Within r²SCAN+rVV10, the reaction Zn* + F* + Hhfac(g) → Zn(hfac)* + HF(g) at a top Zn atom (originally bonded to 5 F) on ZnF2(110) (1.65 nm² cell) (remark: not checked against measurements) is found to have a ΔE_rxn for the ligand-uptake step of -0.64 eV.
non-polar orthorhombic (Pbcn) Hf0.5Zr0.5O2 with Be on 3.12% of the cation sites and compensating vacancies on 1.56% of the O sites (stress-free, one quasi-random Zr16Hf15BeO63 cell) was studied in r²SCAN+rVV10 (remark: not checked against measurements), where its total energy relative to the ferroelectric orthorhombic phase (Pca21) equals 88.1 meV per formula unit.
Within PBE0-D3(BJ)//ωB97X-D3(BJ), the gas-phase dissociative ionization e⁻ + CF2CFCF2 → CF2=C=CF2 + F⁺ + 2 e⁻ (parent molecule: pentafluoroallyl radical) (remark: not checked against measurements) is found to have a thermochemical onset at 0 K of 20.28 eV.
Within transition-state theory on ωB97M-V//r²SCAN+rVV10, the reaction Ru(C6H6)(chd) → Ru(C6H6)* + chd (with further changes of bonds; Ru(C6H6)(chd) = (benzene)(1,3-cyclohexadiene)ruthenium) on a-SiO2 with an OH site density of 4.1 sites/nm² (1.45 nm² cell, gas at 10 Pa) (remark: r2SCAN+rVV10 missed its lab check on sticking probabilities; a lower path may exist; one patch of a glass that a learned potential made; other bonds change too; the products lie above the transition state; the slab has a lower form) is found to have a kB T² d ln k/dT for the reaction from the adsorbed state at 250 °C of 1.73 eV, a log10 of the rate constant from the adsorbed state in s⁻¹ at 250 °C of -3.9 and a log10 of the reaction probability at 250 °C of -11.9.
Within LAK ΔSCF on r²SCAN geometries, an O atom (bonded to 3 W at 2.21 to 2.40 Å and 2 Hf at 2.29 to 2.36 Å; 1.5 Å into the monoclinic HfO2(010) from the electrode's outer plane) in a stack of monoclinic HfO2(010) between W(110) electrodes with 5.6 more O per nm² (remark: atoms' shifts narrowly missed their lab check; one small model of the interface; the shift's zero is unsure by a few tenths of an eV) is found to have an O 1s core-electron binding energy shift (ΔCEBE), zeroed at the mean 3 to 5.5 Å from the metal in the monoclinic HfO2(010) layer of 0.13 eV.
AlMe2Cl adsorbed on bare Ge(100), with buckled dimers (p(2×2)) (coverage 0.78 per nm², intact) was studied in RPBE-D3//r²SCAN+rVV10 (remark: the same calculation in r2SCAN+rVV10 missed its lab check; counts from the monomer, though the vapour can be largely dimers; at best metastable, as a reacted form is lower in r2SCAN+rVV10), where its adsorption energy E_ads (negative = exothermic) equals -1.19 eV.
Within HSE06 on r²SCAN geometries, an O atom (bonded to 2 Ga and 1 Zn; 3.81 Å from the defect) at interstitial H (charge -1; as a hydroxyl; nearest metals Zn at 2.3 Å, In at 2.5 Å, Zn at 2.5 Å, In at 2.6 Å and Ga at 2.7 Å) in amorphous 2:1:2 indium-gallium-zinc oxide (remark: such values missed their lab check; a learned potential made the glass; it may ionize in a larger cell; metals trap two of the electrons, and in HSE06 such forms are almost never as stable as charge +1; includes a lasting rearrangement of the glass) is found to have a ¹⁷O quadrupole coupling constant (C_Q) of 4.48 MHz.
Within CCSD(T)//ωB97X-D3(BJ), the Cl-loss channel forming SiBr2I⁻ in DEA to gaseous SiClBr2I (remark: not checked against measurements) is found to have a thermochemical onset at 0 K of 1.24 eV.
The reaction Ge-H* + SiHCl3 → Ge-SiHCl2* + HCl on hydrogen-passivated Si0.5Ge0.5(100)-(2×1) surface with a single H on every dimer atom (1.22 nm² cell, gas at 10 Pa) was studied in transition-state theory on ωB97M-V//r²SCAN+rVV10 (remark: r2SCAN+rVV10 missed its lab check on sticking probabilities; an upper limit; one random arrangement of the alloy; other bonds change too; with estimated vibrations), where its log10 of the rate constant from the adsorbed state in s⁻¹ at 250 °C equals -6.0.
Within r²SCAN on r²SCAN+rVV10 geometries, a C atom (in C4H12N, which has no bond to the surface; bonded to 2 H and 2 C; one of 2 alike) of reacted BuNH2 (turned into C4H12N (with H from the slab, with no bond to the surface)) on TiN(111) covered by 2/3 ML O + 1/3 ML OH, both on the N sites that continue the bulk lattice (coverage 1.08 per nm²) (remark: an idealized termination; other products may be lower; the hole is probably overscreened in this small cell; a charge-transfer final state, so the main line may lie higher) is found to have a Bader charge of C with the core hole (hole charge included) of -1.10 e and a number of electrons gained by the adsorbate on core-hole formation from Bader analysis, which overestimates the charge transfer of 0.56.
gaseous TiBr4 was studied in PBE0-D3(BJ), where its total dipole moment equals 0.00 D, its HOMO energy level equals -8.73 eV, its theoretical HOMO–LUMO energy gap equals 5.10 eV, its ZPE equals 11.0 kJ mol⁻¹ and its entropy S°(T) at T = 298 K equals 387 J/(mol K).
Within DFT (LDA), w-Al0.75Sc0.25N:Ga with Ga at 16.7% of cation sites (stress-free, one quasi-random Al28Sc12Ga8N48 cell, single domain) (remark: not checked against measurements) is found to have an elastic constant C11 of 321 GPa, an elastic constant C12 of 153 GPa, an elastic constant C13 of 133 GPa, an elastic constant C33 of 247 GPa and an elastic constant C44 of 96 GPa.